With r²SCAN, we obtain for LaZnGa2 (P4/mmm) a volume of 21.9 Å³ per atom.

Calculations on Fe3CoMn2 (P4/mmm, No. 123) with PBEsol (remark: doubtful) yield a volume of 10.3 Å³ per atom.

With PBEsol, we obtain for ordered Sn0.5Ge0.25Si0.25 (P-4m2, No. 115) a volume of 27.7 Å³ per atom.

With PET-OMat-S (machine-learned potential), we obtain for Hf2RuN (Immm, No. 71) a volume of 15.7 Å³ per atom.

With r²SCAN, we obtain for GaAl3As4 (P-4m2) a volume of 22.9 Å³ per atom.

Calculations on Ba3TiSn2O9 (P-3m1) with HSE06 yield a volume of 13.5 Å³ per atom.

Calculations on NiCu2In4 (R-3m, No. 166) with AM05 yield a volume of 19.1 Å³ per atom.

With r²SCAN, we obtain for RhNiP (P-62m) a volume of 11.8 Å³ per atom.